compound; functional; Poisson's ratio (Hill); vL (polycrystal) [km/s]; transverse acoustic velocity vT in polycrystalline form [km/s]; elastic Debye temperature θD [K]; measured
B1 hafnium(III) nitride; r²SCAN; 0.253; 6.065; 3.489; 509.8; Poisson's ratio = 0.25 (cubic), Debye temperature = 421 K (B1, calorimetric, computed per mole of metal atoms only, low-temperature specific heat)